Within hybrid DFT (HSE06), double perovskite Ca2CoWO6 is found to have an ε_∞ of 4.39, a refractive index (RI) of 2.10, a double refraction of 0.031, a normal-incidence reflectivity from ε_∞ of 0.125 and an electronic contribution to the polarizability of 14.8 Å³ per formula unit.

Within HSE06 with spin–orbit coupling, electrons in Ta2Pt3S8 [#55] is found to have a S (300 K, doping 1e+18 cm⁻³) of -530 μV/K, a S (300 K, doping 1e+19 cm⁻³) of -336 μV/K, a S (300 K, doping 1e+20 cm⁻³) of -164 μV/K and a S (300 K, doping 1e+21 cm⁻³) of -21 μV/K.

Ta2NiRuSn2 [I-42d] was studied in DFT (r2SCAN), where its ε_∞ equals 21.3, its vibrational part of the static dielectric constant equals 9.07, its refractive index (RI) equals 4.62, its double refraction equals 0.005, its normal-incidence reflectivity from ε_∞ equals 0.415 and its electronic contribution to the polarizability equals 23.3 Å³ per formula unit.

Within DFT (r2SCAN), CuSc5Se8 [#216] is found to have an elastic stiffness C11 of 87.7 GPa, an elastic stiffness C12 of 56.8 GPa and an elastic stiffness C44 of 28.5 GPa.